When the (100) surface of SrAu2Zn2 [I4/mmm] (8.4 Å film) is calculated with DFT (PBEsol), the WF is 3.74 eV. We ran DFT-LDA on FeNiPt2(1 0 0) [I-4m2] (7.4 Å thick layer) and found that its WF is 5.36 eV. We ran r2SCAN meta-GGA on the (010) surface of CrRh5 [Cmmm] (11.2 Å film) and found that its WF is 4.93 eV. When a (11-20) surface slab of Cu2LaSi2Y (slab thickness of about 8 Å, indexed in the ordered cell, Cu atoms nearest the surface replaced with Ag) is calculated with r2SCAN meta-GGA, the WF is 3.54 eV. We ran DFT (PBEsol) on RhYZn(10-10) [P-62m] (6.1 Å thick layer) and found that its WF is 3.38 eV. When Pd12W(0 0 1) [Im-3] (3.7 Å thick layer) is calculated with DFT (PBEsol), the WF is 4.89 eV. We ran HISS+SOC on ordered Hf0.5Zr0.5B2(11-20) [P6/mmm] (6.3 Å thick layer) and found that its WF is 4.24 eV. We ran HISS on La5NS4(1 0 0) [R-3m] (13.6 Å thick layer) and found that its WF is 3.51 eV. When a (110) surface slab of F6K2NaZn (thickness: approx. 9 Å) is calculated with HSE06 hybrid DFT, the WF is 8.61 eV. When Cu2La2O5(1 0 0) [Pbam] (8.1 Å thick layer) is calculated with r2SCAN meta-GGA, the WF is 3.39 eV. We ran r2SCAN+rVV10 on a neutral Lu vacancy in a sheet of BrH2Lu (32-atom host supercell) (remark: doubtful) and found that its WF is 6.81 eV. We ran DFT-LDA on CrGa2Ir(1 1 0) [Fm-3m] (6.4 Å thick layer) and found that its WF is 4.90 eV. When CoLaSr(0 0 1) [Cmcm] (9.8 Å thick layer) is calculated with vdW-DF2, the WF is 1.21 eV. We ran BEEF-vdW on a freestanding sheet of HfS4Sb and found that its WF is 6.15 eV. We ran HSE06 hybrid DFT on AlHfNiPd(11-20) [P63mc] (10.4 Å thick layer) and found that its WF is 4.35 eV. We ran DFT-LDA on PdPtSe2Te2(0 1 0) [P21/c] (13.0 Å thick layer) and found that its WF is 5.12 eV.